DFT results

In experiments on GeTe (R3m), the electron affinity is 4.2 eV (2e+20 carriers per cm³, from Al-Al2O3-GeTe junction, tunnelling). Calculations on alpha-GeTe(11-20) surface (8.4 Å slab) with GGA-PBE yield an electron affinity of 4.1 eV.
With revPBE, we obtain for the (11-20) surface of B2NP (space group R3m) (7.3 Å film) an electron affinity of 4.7 eV.
Calculations on a sheet of WMoSe4 (space group Pmmn) (1 layer) with rev-vdW-DF2 yield an electron affinity of 3.9 eV.
With LDA, we obtain for a free-standing 2D crystal of tungsten telluride (WTe2) (space group R3m, No. 160) (3-layer stack) (remark: doubtful) an electron affinity of 4.0 eV.